1. hafnium oxide (HfO2) (Pca2_1), W(Hf): HSE net spin moment (charge +2) 0 μB, net spin moment (charge +1) 1 μB, net spin moment (charge 0) 2 μB, net spin moment (charge -1) 3 μB, net spin moment (charge -3) 1 μB